Computed values

1. Nb2VMo (Fm-3m), (110) surface, 6.7 Å film: HSE06 hybrid DFT calculated band gap 0.00 eV
2. Cs2GeBr6 (Fm-3m): HSE03 calculated band gap 1.95 eV
3. L21 YCu2In, (110) slab, 6.9 Å film: DFT-LDA calculated band gap 0.00 eV
4. Cs4RhO4 (I4/m), (100) slab, 4.3 Å film: HSE06 hybrid DFT (remark: not the ground state) calculated band gap 1.65 eV
5. TlHF2, (100) film, about 9 Å thick (on the ordered crystal's own axes), with Br for the outermost F: HSE06 hybrid DFT calculated band gap 3.23 eV
6. Ce2Ru2Al, (010) film, about 10 Å thick, with La for the outermost Ce: HSE06 hybrid DFT calculated band gap 0.00 eV
7. InAuNiSn (C2/m), (010) slab, 6.2 Å film: r2SCAN+rVV10 calculated band gap 0.00 eV
8. K2N2Cl, thin (010)-oriented layer, about 8 Å thick (on the ordered crystal's own axes): MS-PBEl calculated band gap 0.00 eV
9. MgAuZn2 (I-4m2), (100) slab, 8.1 Å film: r2SCAN meta-GGA calculated band gap 0.00 eV
10. NiTeS (P3m1), sheet, 4 layers: HSE06+D3(BJ) calculated band gap 0.00 eV
11. MgMnP (P4/nmm), (100) slab, 3.7 Å film: HSE06 hybrid DFT calculated band gap 0.00 eV
12. AgAu2VSe4 (P-42m): r2SCAN meta-GGA calculated band gap 0.49 eV
13. RbZnP (P63/mmc), (11-20) surface, 4.1 Å film: HISS calculated band gap 2.01 eV
14. Zr3Rh2PdAl2In (Amm2): HSE06 hybrid DFT calculated band gap 0.00 eV
15. ordered AlSb0.25P0.75 (P-43m): evGW0@r2SCAN calculated band gap 1.45 eV
16. BaWN3 (C2/m): vdW-DF-cx calculated band gap 1.16 eV